When the (010) surface plane of La2Ni2Ag in Cmmm (without spin polarization) is calculated with r²SCAN+rVV10, the work function is 3.60 eV. When the (510) surface plane of Fe7Ga3 in C2/m is calculated with DFT (r2SCAN), the work function is 4.68 eV. When the (210) surface of NiPtSi2 in P21/m (no spin) is calculated with DFT (r2SCAN), the work function is 5.17 eV. When the (103) surface plane of InSn2Bi in I-42d is calculated with r²SCAN+rVV10, the work function is 4.05 eV. When the (114) surface of Ca3Au2Bi2 in Immm is calculated with DFT (r2SCAN), the work function is 3.75 eV. We ran r²SCAN+rVV10 on the (112) surface of ThCr2Ge2C in P4/mmm and found that its work function is 3.99 eV. We ran DFT (r2SCAN) on the (0001) surface plane of Er5Pt3 in P63/mcm and found that its work function is 2.98 eV. We ran DFT (r2SCAN) on the (001) surface of Zr5Hg3 in I4/mcm and found that its work function is 3.76 eV. When the (40-41) surface plane of In15SnO24 in R-3 is calculated with DFT (r2SCAN), the work function is 4.67 eV. When the (11-20) surface plane of La2In in P-6m2 is calculated with DFT (r2SCAN), the work function is 3.23 eV. We ran DFT (r2SCAN) on the (212) surface plane of MnFe3 in P4/mmm and found that its work function is 4.02 eV. When the (110) surface plane of Nb6OsPd in Pm-3 is calculated with DFT (r2SCAN), the work function is 3.91 eV. We ran DFT (r2SCAN) on the (11-22) surface plane of MgTa2N3 in P63/mcm and found that its work function is 3.87 eV. When the (201) surface of Hf2Ti3Si4 in P41212 is calculated with DFT (r2SCAN), the work function is 4.23 eV. When the (01-11) surface of TiCrAs2 in P-3m1 is calculated with DFT (r2SCAN), the work function is 4.14 eV. When the (101) surface plane of Nb3Mo in P4/mmm is calculated with DFT (r2SCAN), the work function is 4.05 eV. We ran DFT (r2SCAN) on the (0001) surface of α-Zr in P63/mmc and found that its work function is 4.24 eV. Experimentally, Zr (P63/mmc) has a work function of 4.12 eV (thermionic emission). We ran DFT (r2SCAN) on the (221) surface plane of PrIn2Sn in P4/mmm and found that its work function is 3.76 eV. We ran DFT (r2SCAN) on the (331) surface plane of CaF2-type CoSi2 (without spin polarization) and found that its work function is 4.97 eV. When CoSi2 (Fm-3m) is measured, the work function is 4.62 eV (polycrystal). We ran DFT (r2SCAN) on the (231) surface plane of Al4Si in I4/m and found that its work function is 4.23 eV. When the (001) surface plane of MgCu2Ga3 in Immm is calculated with DFT (r2SCAN), the work function is 4.16 eV. When the (101) surface plane of Pd5GaAs in P4/mmm is calculated with DFT (r2SCAN), the work function is 4.45 eV. When the (310) surface of Nb3Al2 in P4/mbm is calculated with DFT (r2SCAN), the work function is 4.17 eV. When the (01-11) surface plane of CoZnSb2 in P-3m1 (without spin polarization) is calculated with DFT (r2SCAN), the work function is 4.45 eV.